Calculated properties

Within PET-MAD-S 1.6+D3(BJ) (machine-learned potential), InGaSe2 (space group R3m) is found to have a formation energy from the elements of -0.65 eV atom⁻¹. Within PET-OMat-S (machine-learned potential), ordered ZnGe0.5Si0.5N2 (space group P2_1) is found to have a formation energy from the elements of -0.54 eV atom⁻¹. Within DFT (LDA), pyrite-type PdSe2 is found to have a formation energy from the elements of -0.30 eV atom⁻¹. A 2D sheet of ordered W0.5Mo0.5O3 (space group Pmn2_1) (1 layer) was studied in DFT-PBE (remark: doubtful: it includes the strain energy of another functional's geometry), where its formation energy from the elements equals -1.99 eV atom⁻¹.